First-principles data

cubic Li₂AuGe in F-43m, r2SCAN-optimized geometry | r²SCAN + SOC + Boltzmann transport with a constant mean free path (remark: not checked against measurements) | transverse orbital magnetoresistance ratio averaged over three axes for field times mean free path of 100 T nm: 0.57 % | transverse orbital magnetoresistance ratio averaged over three axes for field times mean free path of 1000 T nm: 20 % | ordinary (orbital) longitudinal magnetoresistance averaged over three axes at a field–mean-free-path product of 100 T nm: 0.59 % | ordinary (orbital) longitudinal magnetoresistance averaged over three axes at a field–mean-free-path product of 1000 T nm: 16 %
orthorhombic SrPdIn₄ in Cmcm, crystal structure from r2SCAN, cell edges a, c, b in order of increasing length | PBEsol + Boltzmann transport with a constant mean free path (remark: not checked against measurements) | transverse orbital magnetoresistance ratio averaged over three axes for field times mean free path of 100 T nm: 4.1 % | transverse orbital magnetoresistance ratio averaged over three axes for field times mean free path of 1000 T nm: 73 % | ordinary (orbital) longitudinal magnetoresistance averaged over three axes at a field–mean-free-path product of 100 T nm: 1.8 % | ordinary (orbital) longitudinal magnetoresistance averaged over three axes at a field–mean-free-path product of 1000 T nm: 24 %
triclinic Ta₆S in P-1, crystal structure from r2SCAN, cell edges a, c, b in order of increasing length | HSE06 + Boltzmann transport with a constant mean free path (remark: not checked against measurements) | transverse orbital magnetoresistance ratio averaged over three axes for field times mean free path of 100 T nm: 4.3 % | transverse orbital magnetoresistance ratio averaged over three axes for field times mean free path of 1000 T nm: 110 % | ordinary (orbital) longitudinal magnetoresistance averaged over three axes at a field–mean-free-path product of 100 T nm: 2.5 % | ordinary (orbital) longitudinal magnetoresistance averaged over three axes at a field–mean-free-path product of 1000 T nm: 43 %
YAgPb in P-62m, r2SCAN structure | r²SCAN + SOC + Boltzmann transport with a constant mean free path (remark: not checked against measurements) | transverse orbital magnetoresistance ratio averaged over three axes for field times mean free path of 100 T nm: 3.7 % | transverse orbital magnetoresistance ratio averaged over three axes for field times mean free path of 1000 T nm: 110 % | ordinary (orbital) longitudinal magnetoresistance averaged over three axes at a field–mean-free-path product of 100 T nm: 1.1 % | ordinary (orbital) longitudinal magnetoresistance averaged over three axes at a field–mean-free-path product of 1000 T nm: 18 %
hexagonal SnTaS₂ in P6₃/mmc, r2SCAN-optimized geometry | r²SCAN + Boltzmann transport with a constant mean free path (remark: not checked against measurements) | transverse orbital magnetoresistance ratio averaged over three axes for field times mean free path of 100 T nm: 1.8 % | transverse orbital magnetoresistance ratio averaged over three axes for field times mean free path of 1000 T nm: 24 % | ordinary (orbital) longitudinal magnetoresistance averaged over three axes at a field–mean-free-path product of 100 T nm: 0.65 % | ordinary (orbital) longitudinal magnetoresistance averaged over three axes at a field–mean-free-path product of 1000 T nm: 4.7 %
Os3Sn7 in Im-3m, r2SCAN structure | r²SCAN + Boltzmann transport with a constant mean free path (remark: not checked against measurements) | transverse orbital magnetoresistance ratio averaged over three axes for field times mean free path of 100 T nm: 5.5 % | transverse orbital magnetoresistance ratio averaged over three axes for field times mean free path of 1000 T nm: 130 % | ordinary (orbital) longitudinal magnetoresistance averaged over three axes at a field–mean-free-path product of 100 T nm: 3.5 % | ordinary (orbital) longitudinal magnetoresistance averaged over three axes at a field–mean-free-path product of 1000 T nm: 48 %
hexagonal TiOsP in P-62m, r2SCAN-optimized geometry | PBEsol + Boltzmann transport with a constant mean free path (remark: not checked against measurements) | transverse orbital magnetoresistance ratio averaged over three axes for field times mean free path of 100 T nm: 2.2 % | transverse orbital magnetoresistance ratio averaged over three axes for field times mean free path of 1000 T nm: 58 % | ordinary (orbital) longitudinal magnetoresistance averaged over three axes at a field–mean-free-path product of 100 T nm: 1.1 % | ordinary (orbital) longitudinal magnetoresistance averaged over three axes at a field–mean-free-path product of 1000 T nm: 27 %
Rh2Ga9 in Pc, r2SCAN structure, axes b < a < c | LAK + Boltzmann transport with a constant mean free path (remark: not checked against measurements) | transverse orbital magnetoresistance ratio averaged over three axes for field times mean free path of 100 T nm: 3.0 % | transverse orbital magnetoresistance ratio averaged over three axes for field times mean free path of 1000 T nm: 64 % | ordinary (orbital) longitudinal magnetoresistance averaged over three axes at a field–mean-free-path product of 100 T nm: 1.3 % | ordinary (orbital) longitudinal magnetoresistance averaged over three axes at a field–mean-free-path product of 1000 T nm: 24 %